amorphous InGaZnO4 of low density (5.24 g/cm³), O atom (bonded to 2 In and 1 Zn at 1.89 to 2.09 Å), defect-free, quenched sample 3 / r2SCAN with semicore states (remark: such values missed their lab check; a learned potential made the glass; the sign means little, as η is near 1) / C_Q (e²qQ/h) of ¹⁷O: -3.16 MHz
aqueous Si(OSiH3)2(OH)-OSiH3 + HF2⁻ reaction (Si–O cleavage, SiO2 cluster model), 3 further explicit waters, etchant at 1 mol/L, associative path / r2SCAN-D4/SMD//B3LYP-D4 (remark: this method missed its lab check) / free energy of activation ΔG_act (25 °C, max. rise from reactants or any prior minimum): 40.4 kJ mol⁻¹ / log10 of the Eyring rate constant per bond (s⁻¹) at 25 °C and 1 M etchant: 5.7
gaseous ZrCl3(O2CH), name: trichloro(formato)zirconium / PBE0-D3(BJ)//ωB97X-D3(BJ) (remark: not checked against measurements) / IE_v: 11.15 eV / adiabatic ionisation energy: 10.39 eV / electron affinity at the fixed neutral geometry: 1.08 eV / EA_adiab: 1.43 eV / vertical detachment energy of the anion: 1.96 eV
HfO2 (space group Pca21), Lu on Hf's site, net spin 2 μB at charge +1 and 1 μB at charge 0 / hybrid DFT (HSE06) (remark: the same atoms are lower as another defect; the host itself traps this carrier about as well) / E(+1/0) - E_VBM: 0.45 eV / E_CBM - E(+1/0): 5.64 eV
gas-phase DEA reaction AlH3(PH3) + e⁻ → AlH2(PH3) + H⁻ / ωB97M-V//ωB97X-D3(BJ) (remark: not checked against measurements) / thermochemical threshold E_th(0 K): 2.90 eV
H-transfer step from adsorbed CH3CHO to the Rh(111) surface, CH3CHO* → CH3CO* + H* / rev-vdW-DF2 (remark: this method missed its lab check; the saddle is mainly another motion than the bond's breaking) / barrier height from the adsorbed reactant to the transition state: 0.24 eV / E_a,app (from the gas-phase reactant): -0.76 eV
second transition state in the aqueous cleavage of the Si-O bond of Si(CH3)3-OH (a cluster model of a low-k organosilicate) by F⁻, 3 further explicit waters, etchant at 1 mol/L, associative path; at this point: Si-O breaks / ωB97M-V/SMD//B3LYP-D4 / Wiberg bond index (WBI) for the Si-O bond to the departing group: 0.09 / IAO charge on the central Si atom: 1.63 e / leaving-oxygen IAO charge: -0.94 e
titanium mononitride (space group Fm-3m, #225), hydrogen trapped by the titanium vacancy, H next to 1 N / RPBE on rescaled r2SCAN geometries (remark: not checked against measurements) / vacancy trapping energy of interstitial hydrogen neglecting zero-point energy (positive when trapping is favorable): 1.81 eV / E_b(H–vacancy) for interstitial H (positive = bound, incl. r²SCAN ZPE): 1.77 eV
isolated system of one neutral zirconium atom and one neutral lutetium atom, lowest electronic state found, positive if the Lu end is positive / scalar-relativistic r2SCAN / dipole moment at R = 1.4 Å: -0.21 D / dipole moment at R = 1.5 Å: -0.15 D / dipole moment at R = 1.6 Å: -0.05 D / dipole moment at R = 1.8 Å: 0.04 D / dipole moment at R = 2 Å: -0.87 D / dipole moment at R = 2.2 Å: -1.37 D
polar orthorhombic (Pca21) HfO2 with Zr on 50% of the cation sites, with the dopants filling adjacent cation planes in turn, normal to the polar phase's a axis, stress-free, Hf16Zr16O64 cell, uniform polarization reversal through the tetragonal structure / DFT-LDA (remark: not checked against measurements) / activation barrier for ferroelectric switching: 56.2 meV per formula unit / ΔE between final and initial polarization states, E_final − E_initial, with dopants kept on their original sites: 0.0 meV per formula unit / spontaneous polarization P_s (half the switched charge along c): 56.8 μC/cm2
clean α-Al2O3(0001) surface, Hf atom (bonded to 4 Cl, and to 3 O of the surface) of intact adsorbed HfCl4, coverage 0.73 per nm² / r2SCAN ΔSCF on r2SCAN+rVV10 geometries (remark: not checked against measurements; at best metastable, as a reacted form is lower; less sure for a transition metal in a compound) / Hf 4f7/2 chemical shift referenced to the hafnium atom bonded to 4 Cl in the free HfCl4 molecule: -1.42 eV / Hf 4f7/2 CLS in the initial-state approximation, relative to Hf bonded to 4 Cl in an isolated HfCl4 molecule: -0.31 eV / screening contribution to the Hf 4f7/2 binding energy shift with respect to Hf bound to 4 Cl atoms in gaseous HfCl4: -1.11 eV
aqueous oxidation of the Si-H bond of Si(OSiH3)3-H (a cluster model of silicon's native oxide) by HOCl, 3 further explicit waters, etchant at 1 mol/L, multistep oxidation / ωB97M-V/C-PCM//B3LYP-D4 (remark: this method missed its lab check; the change with temperature is unreliable) / log10 of the Eyring rate constant per bond (s⁻¹) at 80 °C and 1 M etchant: -8.6